transition-state theory on rev-vdW-DF2//r2SCAN+rVV10 run on Si(100)-(2×1):Cl with one Cl per dimer atom, etch step Cl2(g) → Cl (on a further Si) + Cl (on a further Si and its neighbour Si), with the surface's Si-Si parted (the first reaction of Cl2 near the C-Si dimer bond of (*Si)2(*SiCl)CCl; C in place of the reacting Si atom), 1.18 nm² surface cell (remark: r2SCAN+rVV10 missed its lab check on barriers; a higher saddle may lie on the way; a lower path may exist; another bond may react more easily) finished: log10 reaction rate (s⁻¹ per free site, from gas, 1 Torr, 25 °C) = -0.3, log10 reaction rate (s⁻¹ per free site, from gas, 1 Torr, 250 °C) = 0.8, log10 reaction rate (s⁻¹ per free site, from gas, 1 Torr, 600 °C) = 1.5, log10 of the rate constant in s⁻¹ for reaction from the adsorbed state at 25 °C = 6.6, log10 of the rate constant in s⁻¹ for reaction from the adsorbed state at 250 °C = 8.6
transition-state theory on RPBE//r2SCAN+rVV10 run on α-cristobalite SiO2(101) surface with 4.9 single silanol groups/nm², reaction Si-O-H* + GaMe3 → Si-O-GaMe2* + CH4 (next cycle's ligand exchange; following O-H* + SiCl4 → O-SiCl3* + HCl and then O-SiCl3* + H2O → O-SiCl2(OH)* + HCl and then O-SiCl2(OH)* + H2O → O-SiCl(OH)2* + HCl and then O-SiCl(OH)2* + H2O → O-Si(OH)3* + HCl; the grafted Si is bonded to one O of the surface), 1.63 nm² supercell (remark: r2SCAN+rVV10 missed its lab check on barriers) finished: log10 reaction rate (s⁻¹ per free site, from the gas, 1 Torr, 100 °C) = -9.9, log10 reaction rate (s⁻¹ per free site, from the gas, 1 Torr, 200 °C) = -7.7, log10 reaction rate (s⁻¹ per free site, from the gas, 1 Torr, 300 °C) = -6.2, log10 reaction rate (s⁻¹ per free site, from the gas, 1 Torr, 400 °C) = -5.2
transition-state theory on r2SCAN+rVV10 run on β-Si3N4(0001) with 6.0 Si-H and 6.0 NH per nm², etch step (*N)2(*NH)SiH + HF(g) → (*N)2SiHF···*NH2 (HF adding across the Si-N back bond (to *NH)), 1.50 nm² surface cell (remark: this method missed its lab check on barriers) finished: log10 reaction rate (s⁻¹ per free site, from gas, 1 Torr, 25 °C) = -8.5, log10 reaction rate (s⁻¹ per free site, from gas, 1 Torr, 250 °C) = -3.9, log10 reaction rate (s⁻¹ per free site, from gas, 1 Torr, 600 °C) = -1.4, log10 of the rate constant in s⁻¹ for reaction from the adsorbed state at 25 °C = -6.6, log10 of the rate constant in s⁻¹ for reaction from the adsorbed state at 250 °C = 1.4, log10 of the rate constant in s⁻¹ for reaction from the adsorbed state at 600 °C = 5.6
transition-state theory on rev-vdW-DF2//r2SCAN+rVV10 run on otherwise hydrogen-terminated diamond(110), reaction H(g) + CH3* → CH4(g) (abstraction by a radical) at a surface C atom, H adsorbed on a neighbouring C atom, 1.07 nm² slab cell (remark: r2SCAN+rVV10 missed its lab check on barriers) finished: base-10 logarithm of the per-site rate (s⁻¹, per free site) of barrier crossing from the gas at 1 Torr and 700 °C = 1.7, base-10 logarithm of the per-site rate (s⁻¹, per free site) of barrier crossing from the gas at 1 Torr and 900 °C = 2.4, base-10 logarithm of the per-site rate (s⁻¹, per free site) of barrier crossing from the gas at 1 Torr and 1100 °C = 2.8
transition-state theory on HSE06-D3(BJ)//r2SCAN+rVV10 with a ωB97M-V cluster correction run on (111) surface of germanium with every outermost atom terminated by a single hydrogen atom, etch step (*Ge)GeH(OH)2 + HF(g) → *GeH + GeHF(OH)2(g) (HF breaking the last Ge-Ge back bond), 1.25 nm² surface cell (remark: r2SCAN+rVV10 missed its lab check on barriers) finished: log10 reaction rate (s⁻¹ per free site, from gas, 1 Torr, 25 °C) = -23.4, log10 reaction rate (s⁻¹ per free site, from gas, 1 Torr, 250 °C) = -12.2, log10 reaction rate (s⁻¹ per free site, from gas, 1 Torr, 600 °C) = -6.2, log10 of the rate constant in s⁻¹ for reaction from the adsorbed state at 25 °C = -20.0, log10 of the rate constant in s⁻¹ for reaction from the adsorbed state at 250 °C = -5.9, log10 of the rate constant in s⁻¹ for reaction from the adsorbed state at 600 °C = 1.7
transition-state theory on ωB97M-V//r2SCAN+rVV10 run on (0001)-oriented α-Al2O3 with a hydroxylated surface, 15.3 bridge-bonded OH per nm², reaction O-H* + SbCl3 → O-SbCl2* + HCl (first ligand exchange), 1.37 nm² surface cell (remark: r2SCAN+rVV10 missed its lab check on barriers; a higher saddle may lie on the way) finished: base-10 logarithm of the per-site rate (s⁻¹, per free site) of barrier crossing from the gas at 1 Torr and 200 °C = 0.6, base-10 logarithm of the per-site rate (s⁻¹, per free site) of barrier crossing from the gas at 1 Torr and 300 °C = 0.7, base-10 logarithm of the per-site rate (s⁻¹, per free site) of barrier crossing from the gas at 1 Torr and 400 °C = 0.8, log10 of the rate constant in s⁻¹ from the adsorbed state at 100 °C = 0.3, log10 of the rate constant in s⁻¹ from the adsorbed state at 200 °C = 2.9, log10 of the rate constant in s⁻¹ from the adsorbed state at 300 °C = 4.7